Calculated properties

GaIn3Se4 (Pm), -3.6% uniaxial strain along [100]; PBE+D3(BJ); hole conductivity effective mass (directional harmonic mean) 0.165 m0; strain energy 6.992 meV per atom; σ_uniaxial (tensile > 0) -2.170 GPa
Nb2KRbO6 (P4/mmm), +1.6% uniaxial strain along [001]; r²SCAN (remark: doubtful); hole conductivity effective mass (directional harmonic mean) 1.478 m0
MgAl2SiO6 (P-6m2); GGA-PBE (remark: doubtful); hole conductivity effective mass (directional harmonic mean) 2.240 m0
LiSbO2 (R-3m); PBE+D3(BJ); hole conductivity effective mass (directional harmonic mean) 1.099 m0; VRH shear modulus G 28.10 GPa; E_VRH 75.31 GPa; C11 148.9 GPa; C12 71.81 GPa
LuYAl2O6 (P4/mmm); GGA-PBEsol; hole conductivity effective mass (directional harmonic mean) 0.730 m0
MgSiO3 (Cm), at 10 GPa; GGA-PBEsol (remark: doubtful); hole conductivity effective mass (directional harmonic mean) 1.575 m0
wurtzite BN, +0.8% biaxial strain in the (11-20) plane; GGA-PBE; hole conductivity effective mass (directional harmonic mean) 0.692 m0; strain energy 2.348 meV per atom; average of the two in-plane principal stresses (tension taken as positive) 7.780 GPa
ZnCdSSe (P3m1), +1.5% biaxial strain in the (11-20) plane; LDA; hole conductivity effective mass (directional harmonic mean) 0.260 m0; strain energy 3.209 meV per atom; average of the two in-plane principal stresses (tension taken as positive) 1.635 GPa